Simulation summary

* ordered SnSSe0.5Te0.5 in P3m1, +1% biaxial strain in the (0001) plane: PBE+D3(BJ) strain perpendicular to the (0001) plane -0.942 %
* Sr3Ga in Fm-3m: SevenNet-l3i5 (machine-learned potential) cell volume per atom 37.4 Å3/atom
* ordered W0.5Mo0.5Te2 in P-6m2, -1.5% biaxial strain in the (0001) plane: rev-vdW-DF2 m_e* 0.42 m_0
* ordered Mg0.25Cd0.25Zn0.5O in Pm: PBEsol formation energy from the elements -1.66 eV atom⁻¹
* Fe1 Ni2 Pt1 in Pmmm, on the lattice of MnFeNi2: PBEsol mean NN distance 2.399 Å, average nearest-neighbor distance at the 12-coordinate Pt site 2.507 Å
* Al1 Ga1 N1 P1 in P3m1: PBEsol cell volume per atom 15.4 Å3/atom
* SrAgSeH in P4/nmm: PBE mass density 5.652 g/cm3, mean NN distance 2.653 Å, lattice constant a 4.217 Å, lattice parameter c 9.103 Å, average nearest-neighbor distance at the 4-coordinate H site 2.510 Å
* In2 La1 N5 Sc2 in R3m, on the lattice of YSc2In2N5: revPBE m_e* 0.63 m_0